Calculated properties

When the (001) face of monoclinic Ga1 Ir3 Ti2 (C2/m, no. 12) is calculated with PBEsol, the surface energy is 2.29 J/m². We ran HSE06 on Cs9AsTe3 (P2/m) and found that its theoretical band gap is 0.81 eV. When NaZr4Ga2N2 (P3m1) is calculated with r2SCAN+rVV10, the formation energy is -1.11 eV per atom. We ran r2SCAN on triclinic Al15 Cu5 Li12 Mg1 S25 Se7 (P1, no. 1) and found that its formation energy is -1.26 eV per atom.